gas-phase conversion of VCl4 to V(SiHCl2)Cl3 via silylation by SiH2Cl2 with release of HCl
functional: transition-state theory with Eckart tunneling on ωB97M-V//ωB97X-D3(BJ)
remark: not checked against measurements; spin-contaminated
log10(k∞/k_coll) at 100 °C: -26.7
log10(k∞/k_coll) at 200 °C: -22.1
log10(k∞/k_coll) at 300 °C: -19.0
log10(k∞/k_coll) at 400 °C: -16.8

SiH2I2 + HBr → SiHBrI2 + H2 (gas-phase protonolysis)
functional: transition-state theory with Eckart tunneling on ωB97M-V//ωB97X-D3(BJ)
remark: this method missed its lab check on rates
log10(k∞/k_coll) at 100 °C: -25.4
log10(k∞/k_coll) at 200 °C: -20.8
log10(k∞/k_coll) at 300 °C: -17.7
log10(k∞/k_coll) at 400 °C: -15.6

gas-phase protolysis MoH2Cp2 + H2O2 → MoH(OOH)Cp2 + H2
functional: transition-state theory with Eckart tunneling on ωB97M-V//ωB97X-D3(BJ)
remark: this method missed its lab check on rates
log10(k∞/k_coll) at 100 °C: -32.2
log10(k∞/k_coll) at 200 °C: -26.4
log10(k∞/k_coll) at 300 °C: -22.5
log10(k∞/k_coll) at 400 °C: -19.8

gas-phase ligand-exchange reaction WH(O)F3 + SiH4 → WH2(O)F2 + SiH3F
functional: transition-state theory with Eckart tunneling on ωB97M-V//ωB97X-D3(BJ) (ωB97X-V for some structures)
remark: not checked against measurements; part of the path wasn't followed, so the barrier may be higher
log10(k∞/k_coll) at 100 °C: -14.3
log10(k∞/k_coll) at 200 °C: -12.2
log10(k∞/k_coll) at 300 °C: -10.8
log10(k∞/k_coll) at 400 °C: -9.8

the gas-phase abstraction Si(OCH3)4 + O → Si(OCH2)(OCH3)3 + OH
functional: transition-state theory with Eckart tunneling on ωB97M-V//ωB97X-D3(BJ)
log10(k∞/k_coll) at 100 °C: -3.5
log10(k∞/k_coll) at 200 °C: -3.3
log10(k∞/k_coll) at 300 °C: -3.2
log10(k∞/k_coll) at 400 °C: -3.0

gas-phase ligand-exchange reaction WOF4 + SiH(CH3)3 → WH(O)F3 + SiF(CH3)3
functional: transition-state theory with Eckart tunneling on ωB97M-V//ωB97X-D3(BJ)
remark: not checked against measurements
log10(k∞/k_coll) at 100 °C: -13.1
log10(k∞/k_coll) at 200 °C: -11.5
log10(k∞/k_coll) at 300 °C: -10.4
log10(k∞/k_coll) at 400 °C: -9.7

gas-phase reaction Ru(acac)2(CO) + cyclo[NHSiH2NHSiH2] → RuH(cyclo[NSiH2NHSiH2])(acac)2(CO), second reactant: a molecular model of a silazane ring of two Si; surface modeled: silicon nitride; acac: acetylacetonate
functional: transition-state theory with Eckart tunneling on ωB97M-V//ωB97X-D3(BJ)
remark: not checked against measurements; the pair has a much lower bound form, so the molecule may stay on the site instead; a structure keeps a stray imaginary mode
log10(k∞/k_coll) at 100 °C: -32.4
log10(k∞/k_coll) at 200 °C: -26.9
log10(k∞/k_coll) at 300 °C: -23.2
log10(k∞/k_coll) at 400 °C: -20.7

RuCl4 + H2O2 → Ru(OOH)Cl3 + HCl (gas-phase protonolysis)
functional: transition-state theory with Eckart tunneling on ωB97M-V//ωB97X-D3(BJ)
remark: this method missed its lab check on rates; a ground state's spin is unsure; spin-contaminated; part of the path wasn't followed, so the barrier may be higher
log10(k∞/k_coll) at 100 °C: -8.1
log10(k∞/k_coll) at 200 °C: -7.5
log10(k∞/k_coll) at 300 °C: -7.0
log10(k∞/k_coll) at 400 °C: -6.6

gas-phase ligand exchange MoCp(CO)2(NO) + Al(CH3)3 → Mo(CH3)(CO)2(NO) + Al(CH3)2Cp
functional: transition-state theory with Eckart tunneling on ωB97M-V//ωB97X-D3(BJ) (ωB97X-V for some structures)
remark: not checked against measurements
log10(k∞/k_coll) at 100 °C: -33.4
log10(k∞/k_coll) at 200 °C: -27.6
log10(k∞/k_coll) at 300 °C: -23.9
log10(k∞/k_coll) at 400 °C: -21.2

the gas-phase protolysis Hf(N(CH3)2)3Cp + CH3OH → Hf(N(CH3)2)3(CH3O) + CpH
functional: transition-state theory with Eckart tunneling on ωB97M-V//ωB97X-D3(BJ)
remark: this method missed its lab check on rates; part of the path wasn't followed, so the barrier may be higher
log10(k∞/k_coll) at 100 °C: -12.9
log10(k∞/k_coll) at 200 °C: -11.4
log10(k∞/k_coll) at 300 °C: -10.4
log10(k∞/k_coll) at 400 °C: -9.7

gas-phase protolysis Si(CH3)3(N(CH3)2) + CH3C(O)OH → Si(CH3)2(N(CH3)2)(OC(CH3)(O)) + CH4
functional: transition-state theory with Eckart tunneling on ωB97M-V//ωB97X-D3(BJ)
remark: this method missed its lab check on rates
log10(k∞/k_coll) at 100 °C: -27.7
log10(k∞/k_coll) at 200 °C: -23.4
log10(k∞/k_coll) at 300 °C: -20.6
log10(k∞/k_coll) at 400 °C: -18.5